Simulation summary

CaAgAu$_2$Ga$_2$ [#164] by r2SCAN meta-GGA -> formation energy -0.5 eV per atom
TlLaSn2Cl8 [P-1] by r²SCAN+rVV10 -> formation energy -1.7 eV per atom
La$_2$Ni$_4$InP$_3$ [#115] by r2SCAN meta-GGA -> formation energy -0.9 eV per atom
SmGd$_3$Al$_4$O$_{12}$ [#6] by r2SCAN meta-GGA -> formation energy -3.6 eV per atom
GdCo3Ga2 [P6/mmm] by r2SCAN meta-GGA -> formation energy -0.3 eV per atom
Ag$_2$InSiTe$_4$ [#42] by r²SCAN+rVV10 -> formation energy -0.1 eV per atom
MgGaSn$_2$ [#123] by r2SCAN meta-GGA -> formation energy 0.1 eV per atom
Hg2ReF6 [P-31m] by r²SCAN+rVV10 -> formation energy -1.9 eV per atom